Crystal	Space group	System	Method	V/N [A^3/atom]
WZnAl2	I-4m2	at 15 GPa	PET-MAD-S 1.6 (machine-learned potential)	13.4